First-principles data

HSE06+D3 run on CO2 [R-3c], at 1 GPa finished: lattice constant a = 9.737 Å, lattice constant c = 12.03 Å, density = 1.776 g/cm³, mean distance to the nearest neighbour = 1.162 Å, shortest distance from C to its first shell of neighbours = 1.161 Å, longest distance from C to its first shell of neighbours = 1.162 Å [experiment: CO2 (solid, Pa-3) at ambient pressure: density = 1.53 g/cm³ (solid)]